Computed values

crystal; symmetry; system; method; remark; result
trigonal MgSSe2Zn2; P3m1; with the lattice vectors of MgCd2SSe2; HSE06 hybrid DFT; -; calculated minimum vertical band gap 2.157 eV
orthorhombic Ba2O4PbSr; Cmmm; -; mBJ; -; calculated band gap 3.4 eV
hexagonal AgCo3Mo2; P-6m2; with the lattice vectors of Mo2Co3Ni; EAM (force field); -; frequency of the lowest Γ-point optical mode (negative values denote imaginary frequencies) 54.83 cm-1
YAu2Al2; I4/mmm; -; DFT (PBEsol); without LO-TO splitting; highest phonon wavenumber at q = 0 (without LO–TO splitting) 318 cm-1
rhombohedral Br6PdSr; R-3; -; PET-MAD-S 1.6+D3(BJ) (machine-learned potential); without LO-TO splitting; highest phonon wavenumber at q = 0 (without LO–TO splitting) 249 cm-1
monoclinic Ag3CuIn2; Pm; shear strain of +2.25% between the [001] and [010] directions; vdW-DF3-opt1; -; "D(E) averaged from about 0.2 eV below to about 0.2 eV above EF 0.267 states/eV per atom; energy relative to the unstrained structure 1.072 meV per atom; shear component of the stress tensor 0.770 GPa"
trigonal Ba2MnSe6Ti; P-3m1; under biaxial strain of +0.75% in the (0001) plane; r2SCAN meta-GGA; not the ground state; magnetic moment per atom 0.3 μ_B/atom
orthorhombic S2SeTeZn4; Amm2; -; DSH; -; calculated band gap 2.2 eV